Compound	Symmetry	Case	Functional	Remark	Result
Ir	Fm-3m, No. 225	randomly placed Rh atoms on Ir sites, defect-to-lattice-site ratio 25.0:100	r2SCAN on PBEsol geometries	-	g(E_F), electronic density of states per atom at the Fermi level 0.88 states/(eV atom)
gaseous GaCl2(NEt2)	-	name: dichloro(diethylamido)gallium	G0W0@ωB97X-D3(BJ)//ωB97X-D3(BJ)	-	binding energy of occupied level 1 counted down from the HOMO, degenerate levels counted once 8.9 eV
gaseous CH3F	-	name: fluoromethane	G0W0@ωB97X-D3(BJ)//ωB97X-D3(BJ)	not checked against measurements	binding energy of occupied level 4 counted down from the HOMO, degenerate levels counted once 23.6 eV; binding energy of occupied level 5 counted down from the HOMO, degenerate levels counted once 37.4 eV
[Hg(C3H3O4)(H2O)4]⁺(aq)	-	distorted trigonal bipyramidal, singlet, ligand bound by 1 carboxyl O, protonated at carboxyl O; ligand, in any protonation state: malonate	B3LYP-D4/C-PCM with no outer waters	-	largest harmonic wavenumber 3822 cm-1
ZnO	-	Zn-site Cu paired with an O-site vacancy, total magnetic moment 0 μB for q = +1 and 1 μB for q = 0	DD-r2SCAN	a lower electronic state was found; one charge is never the lowest (negative U); one vibration describes it poorly; from an extrapolated curve; such values missed their lab check	Huang–Rhys factor in charge state 0, starting from the geometry of charge state +1 62
Si	Fd-3m, No. 227	As on Si's site at the perfect 60° dislocation, Burgers vector 1/2⟨110⟩, line along ⟨110⟩, glide plane (111), core structure: glide set, with a 5/7 ring and its core atoms paired along the line, one defect per 15.4 Å of line	r2SCAN	-	nearest-neighbor distance of As in bulk, q = +1 2.42 angstrom; net charge on the arsenic atom from Löwdin population analysis, for the bulk defect with total charge +1 0.04 e
non-crystalline HfO2 layer over a non-crystalline Al2O3 underlayer	-	O vacancy with added F (charge +1; 0.1 Å into the amorphous Al2O3 from the interface; nearest its centre are F at 0.0 Å, Al at 1.9 Å and Hf at 2.1 Å) in a stack	PBEsol on HSE06 geometries	atoms' shifts narrowly missed their lab check; one small model of the interface; includes a wider rearrangement of the stack; atoms move off their sites	defect-induced Al 2p core-level binding energy shift (initial-state approximation, single atom at 3.3 Å from the defect centre, lower-valued of 2 groups there) -0.08 eV; defect-induced initial-state Al 2p binding-energy shift for one atom 3.3 Å from the defect center (higher-valued of 2 site types at that distance) 0.04 eV; defect-induced initial-state O 1s CLS of a single atom at 3.3 Å from the centre of the defect 0.09 eV
Ga dangling bond (backed by two As and one O) with added NH2 near the interface of Al2O3 on cation-terminated In0.5Ga0.5As(001)	-	interface 1 (cation-terminated upper (001) face of In0.5Ga0.5As under Al2O3), 0.4 Å into In0.5Ga0.5As	HSE06	one site in one model; the site was built around H, so may be tight; a lower structure may be missing; not checked against measurements	ΔE of passivation with N2 and H2 molecular references at E_F = E_midgap(In0.5Ga0.5As), negative = exothermic -1.21 eV; ΔE_r of passivation by NH3 releasing 1/2 H2 (ΔE_r < 0 exothermic), E_F = midgap of In0.5Ga0.5As -0.10 eV
Al3Ir	P63/mmc	free-standing 0.43 nm diameter [2-1-10] nanowire, 4 atoms per repeat, as Al3Ir, 300 K, current along the wire	PBEsol on rescaled r2SCAN geometries	not checked against measurements; run without spin, though it may be magnetic	ballistic conductance G with a rigid -0.2 eV shift of the Fermi level 1.01 G₀; ballistic conductance G with a rigid -0.1 eV shift of the Fermi level 1.11 G₀; ballistic conductance G with a rigid +0.1 eV shift of the Fermi level 1.95 G₀; ballistic conductance G with a rigid +0.2 eV shift of the Fermi level 1.87 G₀
amorphous In-Ga-Zn oxide (In:Ga:Zn = 1:4:1)	-	O atom (bonded to 3 Ga; 2.83 Å from the defect) at an O vacancy holding one H (charge +1; as H on metal; the missing O was bonded to 1 In, 2 Ga and 1 Zn; nearest metals Ga at 1.8 Å, Zn at 2.1 Å, Ga at 2.3 Å, In at 2.4 Å and Ga at 3.5 Å)	r2SCAN	not checked against measurements; a learned potential made the glass; without the cell's charged background, about 0.2 eV higher per unit of positive charge; with the core hole its sign may differ	initial-state oxygen 1s core-electron binding energy minus its mean value in the film without defects 0.45 eV; ΔE_B(O 1s, initial state) with respect to the same site in the defect-free cell 0.37 eV
ferroelectric orthorhombic HfO2	-	O-site F paired with an O-site vacancy, charge 0, spin 1/2, on the O site with 3 Hf at a mean 2.10 Å and the O site with 4 Hf at a mean 2.18 Å, about C1 symmetry, nucleus: Hf with 6 O at 2.03 to 2.23 Å, 3.35 Å from the atom with the most spin	DD-PBE0 on HSE06 geometries	hardly checked against measurements for such a metal; the electron may be partly the host's own; the orbital term is left out, and may be large; the isotropic part lacks core polarization	A_iso(¹⁷⁷Hf) 66.0 MHz; ¹⁷⁷Hf anisotropic hyperfine parameter b (A∥ = a + 2b) 5.93 MHz
orthorhombic Hf0.5Zr0.5O2 between TiN(111) electrodes with 5.6 more O per nm²	-	added Al atom (bonded to 4 O at 1.78 to 1.82 Å; 3.1 Å into the orthorhombic Hf0.5Zr0.5O2 from the electrode's outer plane that the polarization points away from) at Al on Zr's site (3.1 Å into the orthorhombic Hf0.5Zr0.5O2 from the electrode's outer plane that the polarization points away from) in a stack	LAK ΔSCF on r2SCAN geometries	atoms' shifts narrowly missed their lab check; one small model of the interface; the oxide has a head-to-head domain wall; the oxide's binding energies are probably too high	Al 2p XPS peak position in binding energy (E_F = 0, calibrated to one measured peak) 75.37 eV